Calculated properties

compound & system & functional & remark & impurity segregation energy from the most stable site in the molybdenum bulk (negative if the impurity is bound) [eV] \\
\hline
C_i at the Σ17 (1 $\bar{5}$ 5)/($\bar{7}$ $\bar{1}$ 1) asymmetric GB of bcc Mo, 61.9° misorientation & site 2 of 64, sorted from most to least stable with an ML potential, 0.71 solute atoms nm⁻² & RPBE & not checked against measurements & -1.81 \\